DFT results

We ran r²SCAN+rVV10 on a free-standing (011) slab of monoclinic (P21/c) Hf0.5Zr0.5O2 with 8 cation layers (alternating Hf and Zr planes, 3 HF adsorbed per 38 Å² cell on each surface) (remark: not checked against measurements; sensitive to the arrangement of H; the k-mesh can miss a band edge) and found that its electron affinity from the bulk band edge for the surface with the higher vacuum level is 3.60 eV and its electron affinity from the bulk CBM at the surface with the lower vacuum level is 3.54 eV.